Calculated properties

We ran r2SCAN+rVV10 on ferroelectric orthorhombic O2Zr and found that its magnetic moment is 0.00 μ_B/atom.

We ran DFT (r2SCAN) on monoclinic FeAsO4 [P21/c] and found that its magnetic moment is 0.00 μ_B/atom.

When N2SrTh [R-3m] is calculated with DFT (r2SCAN), the magnetic moment is 0.00 μ_B/atom.

We ran DFT (r2SCAN) on Co4Zn [I4/m] and found that its magnetic moment is 1.39 μ_B/atom.

When ReTe2 [P-1] is calculated with r2SCAN+rVV10, the magnetic moment is 0.00 μ_B/atom.

We ran r2SCAN+rVV10 on Ca2STe [R3m] and found that its magnetic moment is 0.00 μ_B/atom.

We ran DFT (r2SCAN) on AcIn5 [P6/mmm] and found that its magnetic moment is 0.00 μ_B/atom.

When BaCa2Sb2 [P-3m1] is calculated with r2SCAN+rVV10, the magnetic moment is 0.00 μ_B/atom.

When LiSe4Ta2 [Pnnm] is calculated with r2SCAN+rVV10, the magnetic moment is 0.00 μ_B/atom.

When Bi3O7Ru [C2221] is calculated with DFT (r2SCAN), the magnetic moment is 0.00 μ_B/atom.

We ran DFT-LDA on BiIn2 [P63/mmc] and found that its magnetic moment is 0.00 μ_B/atom.

When BaGeWO6 [P312] is calculated with DFT (r2SCAN), the magnetic moment is 0.00 μ_B/atom.

We ran DFT (r2SCAN) on CdZn4O5 [P3m1] and found that its magnetic moment is 0.00 μ_B/atom.

We ran r2SCAN+rVV10 on AsScTe [P4/nmm] and found that its magnetic moment is 0.00 μ_B/atom.

We ran DFT (r2SCAN) on YSbO4 [P21/c] and found that its magnetic moment is 0.00 μ_B/atom.

When GaIn3P4 [P-43m] is calculated with r2SCAN+rVV10, the magnetic moment is 0.00 μ_B/atom.

When BiLi2Ni3O8 [R-3] is calculated with r2SCAN+U, the magnetic moment is 0.21 μ_B/atom.

We ran r2SCAN+rVV10 on Ag2BeS4Si [Pc] and found that its magnetic moment is 0.00 μ_B/atom.

We ran DFT (r2SCAN) on Sb2Ti [I4/mcm] and found that its magnetic moment is 0.00 μ_B/atom.

When LiMg6 [R-3] is calculated with DFT (r2SCAN), the magnetic moment is 0.00 μ_B/atom.

When LiNb13O33 [C2/m] is calculated with r2SCANh, the magnetic moment is 0.00 μ_B/atom.

When Cd2GeSe4 [I-42m] is calculated with hybrid DFT (HSE06), the magnetic moment is 0.00 μ_B/atom.

We ran DFT (r2SCAN) on EuN7Si4Y [P63mc] (remark: the magnetic order is undecided) and found that its magnetic moment is 0.54 μ_B/atom.

We ran DFT (r2SCAN) on antiperovskite BPbSc3 and found that its magnetic moment is 0.00 μ_B/atom.